Computed values

When intermetallic W₂Al [I4/mmm, no. 139] is calculated with GGA-PBE, the magnetic moment is 0.0 μB/atom.
We ran GGA-PBE on Zr₃Si₂B₄ [Immm, no. 71] and found that its magnetic moment is 0.0 μB/atom.
When the manganese iron aluminum sulfide Mn₂Fe₄AlS₈ [Amm2, no. 38] is calculated with r²SCAN (remark: the magnetic order is undecided), the magnetic moment is 0.6 μB/atom.
We ran r²SCAN on the potassium niobium oxide KNbO₃ [R3̄, no. 148] and found that its magnetic moment is 0.0 μB/atom.
When HoNiSi [Pnma] is calculated with GGA-PBE (remark: 4f moments left out), the magnetic moment is 0.0 μB/atom.
We ran GGA-PBE on ReTeS [F4̄3m, no. 216] and found that its magnetic moment is 0.0 μB/atom.
When LiLaO2 [P4/mmm] is calculated with r²SCAN+rVV10, the magnetic moment is 0.0 μB/atom.
When the europium bismuth antimonide EuBiSb [Cmcm, no. 63] is calculated with r²SCAN+rVV10, the magnetic moment is 0.0 μB/atom.
When the rubidium copper oxide RbCu₂O₂ [Cmcm, no. 63] is calculated with r²SCAN (remark: the magnetic order is undecided), the magnetic moment is 0.0 μB/atom.
When the iron indium chromium selenide Fe₂InCrSe₆ [C2/m, no. 12] is calculated with r²SCAN, the magnetic moment is 0.3 μB/atom.
When the potassium ruthenium osmium oxide K₂RuOsO₆ [Fm3̄m, no. 225] is calculated with r²SCAN, the magnetic moment is 0.0 μB/atom.
When HgNO₃ [P1̄, no. 2] is calculated with r²SCAN+rVV10, the magnetic moment is 0.0 μB/atom.
We ran r²SCAN on intermetallic Lu₅Ni₂In₄ [Pbam, no. 55] and found that its magnetic moment is 0.0 μB/atom.
We ran r²SCAN+rVV10 on the silver iodide AgI [P3₁21, no. 152] and found that its magnetic moment is 0.0 μB/atom.
When the lithium neodymium titanium oxide LiNdTiO₄ [P4/nmm, no. 129] is calculated with r²SCAN (remark: 4f moments left out), the magnetic moment is 0.0 μB/atom.
When AcZnGe [P-6m2] is calculated with r²SCAN+rVV10, the magnetic moment is 0.1 μB/atom.
When the lithium vanadium nitride LiVN₂ [Pna2₁, no. 33] is calculated with HSE, the magnetic moment is 0.0 μB/atom.
When KNiO(PO₄) [Pna2₁, no. 33] is calculated with r²SCAN+U (remark: the magnetic order is undecided), the magnetic moment is 0.0 μB/atom.
When the sodium lithium tantalum telluride NaLi₂TaTe₄ [P4̄2m, no. 111] is calculated with r²SCAN, the magnetic moment is 0.0 μB/atom.
We ran GGA-PBE on the rubidium manganese chromium chloride RbMnCrCl₆ [R3, no. 146] and found that its magnetic moment is 0.9 μB/atom.
When Sr₄AuN₂Cl [P2/m, no. 10] is calculated with r²SCAN, the magnetic moment is 0.0 μB/atom.
We ran r²SCAN on monoclinic Li₂MnO₃ and found that its magnetic moment is 0.0 μB/atom.
When (CNCl)₄(C₂Cl₆) [P1̄, no. 2] is calculated with r²SCAN+rVV10, the magnetic moment is 0.0 μB/atom.
When the vanadium molybdenum boride VMo₂B₆ [R3̄m, no. 166] is calculated with r²SCAN, the magnetic moment is 0.0 μB/atom.